RhPt2Ga2 intermetallic (P-3m1, trigonal), (0001) surface plane, 10.4 Å film by HSE (remark: doubtful) => WF 4.89 eV
Ni8Zr5Ti3 intermetallic (I4/mmm, tetragonal) by r²SCAN => theoretical E_g 0.00 eV